First-principles data

Within harmonic transition-state theory on rev-vdW-DF2, COOH* → CO₂* + H* on Co/Si-terminated CoSi(100) (remark: this method missed its lab check on barriers) is found to have a log10(kf/s⁻¹) at 200 °C of 2.3, a log10(kf/s⁻¹) at 300 °C of 4.2, a log10(kf/s⁻¹) at 400 °C of 5.6 and a log10(k_rev/s⁻¹) at 300 °C, per site at unit coverages of 4.5.
Within harmonic transition-state theory on rev-vdW-DF2, the Cl-transfer step from adsorbed SiCl₃ to the Co(0001) surface, SiCl₃* → SiCl₂* + Cl* (remark: this method missed its lab check on barriers) is found to have a log10(kf/s⁻¹) at 200 °C of 11.7, a log10(kf/s⁻¹) at 300 °C of 11.9, a log10(kf/s⁻¹) at 400 °C of 12.0 and a log10(k_rev/s⁻¹) at 300 °C, per site at unit coverages of 6.5.